crystal & space group & case & method & remark & result & measured \\
\hline
BeSiSb$_{2}$ & I$\bar{4}$2d, no. 122 & - & r2SCAN+rVV10 & - & elongation of the equilibrium crystal shape 1; flatness of the Wulff construction 1.029; dominant facet family's share of the equilibrium crystal shape (ECS) area 22 %; weighted surface energy of the Wulff shape 0.96 J/m2; formation energy at a particle size of 5 nm 0.221 eV atom⁻¹; degree of sphericity of the equilibrium crystal habit 0.96 & - \\
Mn$_{4}$MgSr$_{7}$Sb$_{4}$O$_{24}$ & P1, no. 1 & - & r2SCAN meta-GGA & - & volume per atom 12 Å^3/atom & - \\
CrSe2 & P-3m1 & - & r2SCAN meta-GGA & - & modulus of elasticity in shear 19 GPa; Young's modulus of elasticity 50 GPa & - \\
copper titanium fluoride (CuTiF$_{6}$) & P$\bar{1}$, no. 2 & - & HSE06 hybrid DFT & the magnetic order is undecided & net magnetic moment μ 0.0 μB per atom & - \\
orthorhombic Sr$_{2}$Si & Pnma, no. 62 & - & r2SCAN meta-GGA & - & bulk modulus K 31 GPa & - \\
ferroelectric perovskite TiCdO$_{3}$ & Pna2$_{1}$, no. 33 & - & r2SCAN meta-GGA & - & bulk modulus K 169 GPa & TiCdO3 (perovskite, Pnma): bulk modulus = 212 GPa (adiabatic aggregate value) \\
ZrSiPo & P4/nmm, no. 129 & - & r2SCAN meta-GGA & - & modulus of elasticity in shear 27 GPa; Young's modulus of elasticity 67 GPa & - \\
intermetallic ThIr$_{3}$ & Pm$\bar{3}$m, no. 221 & - & r2SCAN meta-GGA & - & lowest antisite pair formation energy 4.13 eV & - \\
GdVO3 & Pnma & (100) surface & r2SCAN meta-GGA & - & surface energy γ 1.4 J/m2 & - \\
RbAlO2 & Fd-3m & - & G0W0 with spin-orbit coupling & - & calculated E$_{g}$ 6.6 eV & - \\
intermetallic Pr$_{3}$Au$_{5}$In & Amm2, no. 38 & - & r2SCAN meta-GGA & 4f levels left out & calculated E$_{g}$ 0.0 eV & - \\
intermetallic Pt$_{7}$Cd(111) surface & Fm$\bar{3}$m, no. 225 & - & r2SCAN meta-GGA & - & surface energy γ 1.5 J/m2 & - \\